Calculated properties

one adsorbed Ru atom on the bare (100) surface of ZrN, adsorption only, no surface reaction by RPBE (remark: the same calculation in r2SCAN+rVV10 missed its lab check) => energy gain on adsorption of an isolated atom, E(slab) + E(free atom) − E(adatom/slab) 3.98 eV
oxygen vacancy near the SiO2/Si(001) interface, 3.9 Å into a-SiO2 from interface 2, 2 Si neighbors, EF = E_VBM(Si), O2 molecule reference by r²SCAN (remark: one site in one model; not checked against measurements) => ΔEf, charge state 0 5.63 eV
amorphous InGaZnO4 of low density (4.75 g/cm³), O atom (bonded to 1 In and 3 Zn; 3.28 Å from the defect) at an O vacancy (charge 0; the missing O was bonded to 1 In, 1 Ga and 1 Zn; nearest metals In at 1.6 Å, Ga at 1.7 Å, Zn at 1.8 Å, In at 3.7 Å and Zn at 4.0 Å) by r²SCAN (remark: not checked against measurements; a learned potential made the glass; with the core hole its sign may differ) => initial-state O 1s core-level shift (CLS) from the mean O binding energy in the defect-free film 0.53 eV, O 1s BE shift (initial state only, same atom, defective minus pristine) -0.23 eV
surface V_Si on Ta2Si(110) (CuAl2 prototype, Si/Ta termination), most stable termination, unreconstructed by RPBE + transition-state theory with r2SCAN vibrations (remark: the same calculation in r2SCAN missed its lab check on pure metals' adatoms; its lowest form is Ta vacancy plus Ta on Si's site; this ideal face wouldn't be stable in equilibrium) => lg D_defect (D in cm²/s, 300 °C, ⊥ [001]) -17.5, log10 of the surface mass-transport diffusivity δD (cm³/s) at 100 °C across [001], stoichiometric crystal -51.7, log10 of the surface mass-transport diffusivity δD (cm³/s) at 300 °C across [001], stoichiometric crystal -36.6, log10 of the surface mass-transport diffusivity δD (cm³/s) at 400 °C across [001], stoichiometric crystal -32.4
dissociation step N2(a) → 2 N(a) over Mo(110) with an adlayer of 7.1 NH per nm², 1.12 nm² of surface per periodic cell by r2SCAN+rVV10//rev-vdW-DF2 (remark: the same calculation in rev-vdW-DF2 missed its lab check on clean surfaces' barriers; the layer has a lower arrangement that the search missed; the layer rearranges into a higher form than its reference, and a lower one may exist; the search may have missed a lower arrangement of the layer) => forward barrier Ea,fwd, referenced to the adsorbed reactant 0.77 eV, reverse barrier referenced to the products adsorbed separately 3.06 eV, ΔΔE_TS (covered − clean, each vs. gas phase) 0.67 eV
a-SiO2 with a surface OH coverage of 4.1 per nm², reaction O-H* + Ru(EtCp)2 → O-Ru(EtCp)* + EtCpH (Ru(EtCp)2 = bis(ethylcyclopentadienyl)ruthenium) at a full inhibitor layer of (dimethylamino)trimethylsilane (bound by SiMe3(NMe2) + H* → SiC3H9* + C2H7N; 2.8 per nm²), 1.45 nm² supercell, gas pressure 10 Pa by transition-state theory on rev-vdW-DF2//r2SCAN+rVV10 (remark: not checked against measurements; a higher saddle may lie on the way; an unconfirmed saddle; one patch of a glass that a learned potential made; the slab has a lower form; with estimated vibrations) => Ea(from adsorbed state, 250 °C) in the Arrhenius rate law 4.23 eV, log10 of the rate constant from the adsorbed state in s⁻¹ at 250 °C -29.6, log10 of the back-reaction rate constant in s⁻¹ at 250 °C 5.8, log10 of the reactive uptake coefficient at 250 °C -43.6
isolated neutral Cu–As atom pair, lowest-energy electronic state found by scalar-relativistic r2SCAN => highest occupied orbital eigenvalue εH at 0.6 Å -6.68 eV, highest occupied orbital eigenvalue εH at 0.7 Å -6.63 eV, highest occupied orbital eigenvalue εH at 0.8 Å -7.10 eV, highest occupied orbital eigenvalue εH at 0.9 Å -5.85 eV, highest occupied orbital eigenvalue εH at 1 Å -5.50 eV, highest occupied orbital eigenvalue εH at 1.1 Å -5.16 eV
intermediate in the aqueous cleavage of the Si-O bond of Si(OH)2F-OSiH3 (a cluster model of SiO2) by F⁻ with NH4⁺, 3 further explicit waters, etchant at 1 mol/L, its parts already together, associative path; at this point: adduct by B3LYP-D4/C-PCM => Si–O_LG distance (LG: leaving group) 1.664 angstrom
the reaction Ti(CH3CH(CH3)O)3(CH3C(CH3)O)* → Ti(CH3CH(CH3)O)3* + CH3C(CH3)O* on Si-terminated C54-TiSi2(111) by optB88-vdW//rev-vdW-DF2 (remark: this method puts whole depositions too far uphill) => reaction energy E_rxn, non-interacting separate adsorbates -0.18 eV
c-CH2CH2CH2CH2CH2CH2CHCH/Ru(0001) by optB88-vdW//rev-vdW-DF2 (remark: the same calculation in rev-vdW-DF2 missed its lab check) => E_ads (negative if bound) -1.77 eV, formation energy relative to CH4(g) and H2(g) 5.05 eV
Ge(110), with one H on each top Ge atom, etch step (*Ge)(*GeH)2GeH + HF(g) + HF(g) → (*Ge)(*GeH)2GeF + HF(g) + H2(g) (HF replacing H, with a second HF as the proton's relay), 1.36 nm² cell by HSE06-D3(BJ)//r2SCAN+rVV10 with a CCSD(T) cluster correction (remark: r2SCAN+rVV10 missed its lab check on barriers) => E_act (adsorbed reactants → TS) 1.77 eV, ΔE‡ measured from the separated reactants 1.39 eV, activation energy of the reverse reaction starting from the adsorbed products 2.06 eV
LaPdSb (P63/mmc), r2SCAN lattice parameters and atomic positions by r2SCAN with spin–orbit coupling + Boltzmann transport with a constant relaxation time (remark: the same calculation in r2SCAN missed its lab check on Hall coefficients for a constant mean free path; without dispersion, so weakly bound layers or chains may lie too far apart; so anisotropic that a polycrystal's value can lie far from the mean) => initial slope dρ_H/dB of the ordinary Hall resistivity for B ∥ a at 295 K (negative if electron-like) 230 ×10⁻¹⁰ m³/C, RH (ordinary, B → 0, B ∥ c, T = 295 K, negative if electron-like) 247 ×10⁻¹⁰ m³/C, ordinary ⟨RH⟩ (295 K, B → 0, orientation average) 235 ×10⁻¹⁰ m³/C
(100)-cut slab of θ-Al2O3 (C2/m) with 2 cationic layers and vacuum on both sides, clean slab, indexed to a 11.8 × 2.9 × 5.6 Å bulk cell by PBEsol on r2SCAN+rVV10 geometries (remark: not checked against measurements) => specific surface energy (mean of both faces) 0.68 J m-2, energy relative to the bulk α (corundum, R-3c) phase 442.1 meV per cation, energy of the crystal that it was cut from relative to the bulk α (corundum, R-3c) phase 94.7 meV per cation, magnitude of the vacuum potential step across the slab 0.01 eV
SiMeCl3 adsorbed on hydroxylated monoclinic ZrO2(-111), with 4.5 bridging OH per nm², adsorbed without dissociation, 0.75/nm² by RPBE-D3//r2SCAN+rVV10 (remark: not checked against measurements; partly dissociated, with a bond stretched by over 18%; at best metastable, as a reacted form is lower in r2SCAN+rVV10; a bond of the surface opens) => adsorption energy E_ads (negative = exothermic) -1.15 eV
regular Si-O bond near the interface of orthorhombic Hf0.5Zr0.5O2(100) on amorphous SiO2, 0.6 Å into the amorphous SiO2 from interface 1, total charge 0, reaction: among the atoms of Si-O + H2O, a step that breaks Hf-O, Hf-O and O-H and forms Hf-O and O-H by r2SCAN + harmonic transition-state theory (remark: one path at one site in one model; a more direct path may be much lower; only H's modes are counted, with one too many at the saddle; no tunnelling; not checked against measurements) => KIE (kH/kD) of the forward reaction at 125 °C 2.3, KIE (kH/kD) of the forward reaction at 400 °C 1.5, kinetic isotope effect on the reverse rate constant, kH/kD, at 125 °C 1.8, kinetic isotope effect on the reverse rate constant, kH/kD, at 400 °C 1.3
the gas-phase dissociative electron attachment e⁻ + Hguan → guan⁻ + H, parent molecule: N,N'-diisopropyl-N'',N''-dimethylguanidine, guan: the neutral radical of the N,N'-diisopropyl-2-dimethylamidoguanidinato ligand by r2SCAN-D4//ωB97X-D3(BJ) (remark: not checked against measurements) => 0 K thermochemical limit for the reaction 2.01 eV
gaseous TaF(OH), name: fluoro(hydroxo)tantalum by binary-encounter-Bethe (BEB) theory on Hartree-Fock orbitals with an ωB97M-V threshold (remark: not checked against measurements; Hartree-Fock's electronic state may differ from DFT's; a ground state's spin is unsure) => total electron-impact ionization cross section Q_ion(50 eV) 7.29 Å², total electron-impact ionization cross section Q_ion(70 eV) 7.77 Å², total electron-impact ionization cross section Q_ion(100 eV) 7.71 Å², total electron-impact ionization cross section Q_ion(200 eV) 6.41 Å², total electron-impact ionization cross section Q_ion(500 eV) 3.95 Å², total electron-impact ionization cross section Q_ion(1000 eV) 2.44 Å²
uncovered (111) face of aluminum, O atom (bonded to Mo, and to Al of the surface; one of 2 alike) of intact adsorbed MoO2Cl2, areal coverage of 0.91 per square nanometer by RPBE ΔSCF on r2SCAN+rVV10 geometries (remark: not checked against measurements; partly dissociated, with a bond stretched by over 18%; at best metastable, as a reacted form is lower) => ΔEB(O 1s) relative to Mo-bonded O in MoO2Cl2 gas with the surface's pre-adsorption work function added -4.76 eV
O site occupied by Cl in a stack of amorphous SiO2 between two Mo(110) contacts with an extra 1.8 O per nm², d = 2.0 Å from the electrode's outermost plane, interface 1, 2 Mo + 1 Si coordination, 8.9×10¹³ cm^-2 by LAK (remark: one site in one model; the defect moves or rebonds away from this site; includes another atom's leaving its site; includes a wider rearrangement of the stack; only its sign was checked against measurements) => change in the barrier to electrons at the gate electrode (positive when the effective work function goes up) 0.16 eV
N2O* on hexagonal La2O3(0001) hydroxylated to 10.0 OH per nm², adsorbed without dissociation, 0.83/nm² by RPBE-D3//r2SCAN+rVV10 (remark: not checked against measurements; one of several forms of this termination; the surface is metastable, as it has a lower form) => adsorption energy E_ads (negative = exothermic) -0.24 eV
Si(110), with one H on each top Si atom, etch step (*Si)(*SiH)2SiH + H2(g) → (*SiH)2SiH2 + *SiH (H2 breaking the Si-Si back bond), 1.25 nm² cell by HSE06-D3(BJ)//r2SCAN+rVV10 with a ωB97M-V cluster correction (remark: r2SCAN+rVV10 missed its lab check on barriers) => E_act (adsorbed reactants → TS) 2.89 eV, ΔE‡ measured from the separated reactants 2.84 eV, reverse barrier 2.50 eV
antipolar orthorhombic (Pbca) HfO2, clamped to the polar phase's (111) plane at +3% biaxial strain, in its own lowest orientation by GGA-PBEsol (remark: not checked against measurements) => energy relative to the polar orthorhombic Pca2_1 film 0.6 meV per formula unit
N on Se's site beside a vacancy of Se across the layer in free-standing monolayer 2H-MoSe2 by dielectric-dependent range-separated hybrid r2SCAN => favoured charge state q for EF in the middle of the gap 0.00 e, upper end of the range of stable charges 1 e, minimum stable charge state -1 e
amorphous Si3N4 with 4.3 NH2 and 4.3 NH per nm², bis(ethylcyclopentadienyl)ruthenium adsorbed on a full inhibitor layer of 1,2,4-triazole (bound by triazole + NH2* → C2H2N3* + NH3; 3.4 per nm²), less one molecule per cell,, 1.16 nm² cell, gas at 10 Pa by transition-state theory on r2SCAN+rVV10 (remark: not checked against measurements; one patch of a glass that a learned potential made; the slab has a lower form; with estimated vibrations) => lg θeq for molecular adsorption at 250 °C, with no reactions considered -4.4
layered hexagonal phase of Al0.75Sc0.25N with a gallium cation fraction of 16.7%, constrained to stay flat, film constrained in plane to the (0001) net of the wurtzite phase, equibiaxial strain +2%, alloy modeled by one Al28Sc12Ga8N48 SQS by DFT-LDA (remark: the same calculation in HSE06 missed its lab check) => calculated bandgap (counting any defect levels) 1.74 eV
gaseous MoCl2(PMe3), name: dichloro(trimethylphosphine)molybdenum by PBE0-D3(BJ)//ωB97X-D3(BJ) (remark: not checked against measurements; a ground state's spin is unsure) => EA_ad 0.83 eV, E(neutral) − E(anion) at the anion's equilibrium geometry 1.54 eV
layered hexagonal (held flat) GaN with Lu on 41.7% of the cation sites, stress-free, one quasi-random Ga28Lu20N48 cell by r2SCAN+rVV10 => volume per cation site 25.78 Å³, c/a lattice parameter ratio 1.308
an isolated pair of neutral Li and Hf atoms, lowest electronic state found, relative to the separate atoms by scalar-relativistic PBE0 (remark: not checked against measurements; lacks spin-orbit coupling, which matters here) => interatomic potential at 0.7 Å 121.7 eV, interatomic potential at 0.8 Å 76.66 eV, interatomic potential at 0.9 Å 49.12 eV, interatomic potential at 1 Å 31.65 eV, interatomic potential at 1.1 Å 20.53 eV, interatomic potential at 1.2 Å 13.47 eV
Cu (copper) (Fm-3m), Zn_Cu-N_i pair, 108-site cell, d_pair = 1.99 Å, 4 host neighbors in common, CN(N–Cu) = 5 by r²SCAN => relaxation volume difference ΔΩ_rel (pair minus sum of isolated defects) 0.1 Å³, greatest distance moved by a host atom 0.14 angstrom, q_Bader(Zn) 0.46 e, shortest zinc-copper distance 2.45 angstrom, displacement of Zn from the ideal lattice site 0.19 angstrom, q_Bader(N) -1.26 e
stack of two identically oriented MoS2 monolayers gliding from the AbA BcB to the AbA CaC arrangement, strain: -4% biaxial, stacking order: bottom → top, anions: uppercase by r2SCAN+rVV10 (remark: this method missed its lab check) => shear domain wall thickness in the FK model 4.85 nm
amorphous mixed oxide of indium, gallium and zinc in the atomic proportions 4:2:3, In atom (neighbours O at 2.09, 2.19, 2.22 and 2.29 Å; H at 1.74 Å; nearest metal Zn at 2.92 Å; 1.74 Å from the defect) at interstitial H (charge -1; as H on metal; nearest metals In at 1.7 Å, In at 2.4 Å, In at 3.1 Å, Zn at 3.3 Å and Zn at 3.6 Å) by r²SCAN (remark: such values missed their lab check, which had only other elements; a learned potential made the glass; usually not the lowest form at this charge) => quadrupole coupling constant C_Q of ¹¹⁵In -365 MHz, quadrupolar asymmetry 0.42
isolated neutral Li–Cl atom pair, interaction energy as a fraction of the bare internuclear repulsion, lowest state identified by scalar-relativistic r2SCAN (remark: not checked against measurements) => screening function at an interatomic distance of 1.2 Å 0.0106, screening function at an interatomic distance of 1.3 Å 0.00440, screening function at an interatomic distance of 1.4 Å -0.000515, screening function at an interatomic distance of 1.5 Å -0.00433